DFT results

Task: estimate the HSE06 result for an added Sb atom (bonded to 2 Ge at 2.59 to 2.60 Å and 1 Si at 2.63 Å; 0.2 Å into the Si0.75Ge0.25 from the Si0.75Ge0.25/SiO2 interface at the channel's lower face) at a Si dangling bond (backed by two Ge and one Si) with Sb in place of the Si (charge 0; 0.2 Å into the Si0.75Ge0.25 from the Si0.75Ge0.25/SiO2 interface at the channel's lower face) in a stack of HfO$_2$/SiO$_2$ on strained Si$_{0.75}$Ge$_{0.25}$(001) with the in-plane lattice constant of Si (remark: one small model of the interface; the alloy is an ordered stand-in).
Answer: net charge on Sb from ground-state IAO population analysis 0.07 e